GGA-PBEsol gives Mg₂HgZnSe₄ in I4̄, no. 82 a volume of 25.8 Å^3/atom. AM05 predicts that RbLiTe in P4/nmm, no. 129 has a calculated largest energy gap near the Fermi level of 2.308 eV and a calculated E_gap (HOMO-LUMO) of 2.308 eV. r²SCAN-L predicts that AgCd2AlS4 in I-42m has a formation energy of -0.85 eV atom⁻¹. HSE06 hybrid DFT predicts that a neutral Te vacancy (site 3 of 7) in W4STe7 in P3m1 (36-atom cell, from the pure elements) (remark: doubtful: it includes the strain energy of another functional's geometry) has a formation enthalpy of 2.77 eV.